{"compound": "HfTiBr5I", "space_group": "Cm", "method": "SevenNet-0 (machine-learned potential)", "remark": "doubtful: it includes the strain energy of another functional's geometry", "energy of mixing from Ti2Br5I and Hf2Br5I in the Amm2 structure [meV/atom]": -25.32}